First-principles data

r2SCAN+rVV10 gives GaN (10-10) surface, bare before adsorption, with 8.1 × 10¹⁴ Cl atoms/cm² adsorbed (A = 0.99 nm² per surface cell) (remark: a rebuilt layer, which a real surface needn't reach) a number of cleaved back bonds in the supercell of 9.